Diffusion of Mo-site Ni via Mo vacancies in bcc molybdenum (path: the lowest for long-range travel) was studied in DFT-PBEsol (remark: this method missed its lab check), where its migration volume ΔV_m = ∂E_m/∂P equals -0.6 Å3, its dE_m/dε for in-plane biaxial strain, (110) plane (ε > 0 in tension, min. over orientations) equals -37 meV/%, its strain derivative of the migration barrier for biaxial strain in the (110) plane (tensile positive), maximum over orientations equals 47 meV/%, its minimum strain derivative of the migration barrier over orientations, uniaxial stress along [100] (tensile strain positive) equals -12 meV/% and its max. dE_m/dε over orientations (uniaxial stress ∥ [100], tensile ε > 0) equals 14 meV/%.
Within DFT-r2SCAN, interstitial Ge (Ge_{i}) diffusion in zinc-blende gallium arsenide in #216 (path: the lowest for long-range travel, charge +2) (remark: this method missed its lab check) is found to have a migration volume ΔV_m = ∂E_m/∂P of 9.3 Å3, a dE_m/dε for in-plane biaxial strain, (001) plane (ε > 0 in tension, min. over orientations) of -57 meV/%, a strain derivative of the migration barrier for biaxial strain in the (001) plane (tensile positive), maximum over orientations of -31 meV/%, a minimum strain derivative of the migration barrier over orientations, uniaxial stress along [110] (tensile strain positive) of -71 meV/% and a max. dE_m/dε over orientations (uniaxial stress ∥ [110], tensile ε > 0) of 16 meV/%.